Simulation summary

At the rVV10 level, MgPbBr<sub>4</sub> [P2/m, monoclinic] shows a cell volume per atom of 31.2 A^3/atom. According to r2SCAN+D3(BJ), monoclinic Mo1 Re1 S9 Te1 W3 [Cm] has a cell volume per atom of 18.9 A^3/atom. At the DFT-PBEsol level, UAuSn [P6<sub>3</sub>/mmc, hexagonal] shows a cell volume per atom of 21.0 A^3/atom. At the B3PW91 level, Rb<sub>3</sub>TeF [Pm-3m, cubic] shows a cell volume per atom of 34.8 A^3/atom.